Computed values

Task: estimate the r2SCAN+rVV10 result for LuCl3 (P63/mmc).
Answer: density 3.80 g/cm³, energy above competing phases 116 meV/atom and cohesive energy 4.64 eV/atom
Measurements on LuCl3 (C2/m) find a density of 3.98 g/cm³ (given as specific gravity).

Q: What does r2SCAN meta-GGA give for Ti2In2C (P-3m1) (no spin)?
A: The density is 6.74 g/cm³, the cohesive energy is 4.91 eV/atom and the states at Fermi level is 0.574 per eV per atom.

Q: What does r2SCAN meta-GGA give for Ca2MnAlO5 (Ima2)?
A: The density is 3.75 g/cm³, the energy above competing phases is -1 meV/atom, the cohesive energy is 5.78 eV/atom and the states at Fermi level is 0.07 per eV per atom.

Task: estimate the r2SCAN+rVV10 result for MnPd6Bi (P4/mmm).
Answer: density 11.86 g/cm³, energy above competing phases 1 meV/atom, cohesive energy 4.40 eV/atom and states at Fermi level 0.56 per eV per atom

Q: What does r2SCAN+rVV10 give for Sc6As2S (C2/m)?
A: The density is 4.14 g/cm³, the energy above competing phases is 2 meV/atom, the cohesive energy is 5.06 eV/atom and the states at Fermi level is 0.60 per eV per atom.

Task: estimate the r2SCAN+rVV10 result for Ca2AgO2Cl2 (I4/mmm).
Answer: density 3.96 g/cm³, energy above competing phases 125 meV/atom, cohesive energy 4.39 eV/atom and states at Fermi level 0.10 per eV per atom

Q: What does vdW-DF-cx give for Sn2O3 (R-3)?
A: The density is 5.59 g/cm³ and the energy above competing phases is 56 meV/atom.

Task: estimate the r2SCAN+rVV10 result for CO2 (P42/mnm).
Answer: density 1.81 g/cm³, energy above competing phases 9 meV/atom and cohesive energy 5.84 eV/atom
In experiments on CO2 (solid, Pa-3), the density is 1.53 g/cm³.

Task: estimate the r2SCAN+rVV10 result for Th2S3 (C2/m).
Answer: density 6.87 g/cm³, energy above competing phases 187 meV/atom, cohesive energy 6.46 eV/atom and states at Fermi level 0.64 per eV per atom
Measurements on Th2S3 (orthorhombic, Pnma) find a density of 7.87 g/cm³.

Task: estimate the r2SCAN+U result for CaLaFeWO6 (P1).
Answer: density 6.84 g/cm³ and energy above competing phases 51 meV/atom

Task: estimate the r2SCAN meta-GGA result for ZnAlAsS (R3m).
Answer: density 3.89 g/cm³, energy above competing phases 3 meV/atom and cohesive energy 3.52 eV/atom

Task: estimate the r2SCAN meta-GGA result for Ag7Cr8Hf8SnS32 (Fmm2).
Answer: density 5.37 g/cm³, energy above competing phases 35 meV/atom, cohesive energy 4.68 eV/atom and states at Fermi level 0.22 per eV per atom

Q: What does r2SCAN+rVV10 give for Ca35WN12Te18 (P1)?
A: The density is 4.15 g/cm³, the energy above competing phases is 75 meV/atom and the cohesive energy is 4.36 eV/atom.

Task: estimate the r2SCAN meta-GGA result for SrGe2 (P-3m1).
Answer: density 5.08 g/cm³, energy above competing phases -46 meV/atom, cohesive energy 3.76 eV/atom and states at Fermi level 0.09 per eV per atom

Task: estimate the r2SCAN meta-GGA result for Y8MnNi8Bi7 (F-43m).
Answer: density 8.39 g/cm³, energy above competing phases 128 meV/atom and cohesive energy 4.36 eV/atom

Task: estimate the r2SCAN+U result for IrVO5 (Pnma).
Answer: density 5.01 g/cm³ and energy above competing phases 73 meV/atom